First-principles data

compound, space group, case, functional, energy of substitution [eV]
thortveitite-type indium germanate, "C2/m, no. 12", "In-site Zr, 1 in 6", r2SCAN+D3(BJ), -3.94